Calculated properties

formula	symmetry	system	functional	theoretical band gap [eV]	experimental value
Ag2Ga2S3Se	C2	-	LDA	0.76	-
Ga₂ZnAuLa	#119	on the lattice of LaCuZnGa2	LDA	0.00	-
PtTiZrS₆	#156	-	evGW0@r²SCAN	1.15	-
1T-SnSe₂	-	+3% biaxial strain in the (0001) plane	HSE06+D3(BJ)	1.07	unstrained SnSe2 (P-3m1): band gap 1.02 eV
TiWSi₂	#11	-	optB88-vdW	0.00	-
ordered In₀.₅Ga₁.₅Te₅	#8	-	LDA	0.64	-
GaFe₃	#71	+1% uniaxial strain along [010]	HSE06	0.00	-
ZrNi6Si4	P-6m2	-	HSE06	0.00	-
chalcopyrite BeCN₂	#122	-	PBEsol	3.68	-
InGeSb2	R-3m	-	HSE06	0.00	-
MgCa₂Se₃	#164	on the lattice of Ca2MgS3	HSE06	2.76	-
Cs4PI	C2/m	-	GW (G₀W₀@HSE06)	0.74	-
InK₂RbCl₄	#10	+1.5% biaxial strain in the (001) plane	HSE06	4.31	-
Fe₂Sb	#129	-	LDA	0.00	-
ReV₃	#225	-	PBEsol	0.00	ReV3 (A15, Pm-3n): band gap 0 eV (a metal, no gap)
LiNiBa₂	#160	-	vdW-DF-C09	0.00	-